TiPt3SSe7 (Cm), In substituting for Pt (site 3 of 3), 1 in 6 by r2SCAN+D3(BJ) => computed highest occupied to lowest unoccupied eigenvalue gap 0.000 eV
rhombohedral Pb$_4$SnS$_2$Se$_3$ (R3m, rhombohedral), Bi$_\text{Se}$ (site 3 of 3), 1 of 12 replaced by LDA => computed highest occupied to lowest unoccupied eigenvalue gap 0.000 eV
tetragonal ScPSe (P4/nmm, tetragonal) by TM => computed highest occupied to lowest unoccupied eigenvalue gap 0.000 eV
zircon (ZrSiO$_4$), W$_\text{Zr}$, 1 of 8 replaced by r²SCAN (remark: doubtful: the run may have ended in a false, metastable or unconverged electronic or spin state) => computed highest occupied to lowest unoccupied eigenvalue gap 0.000 eV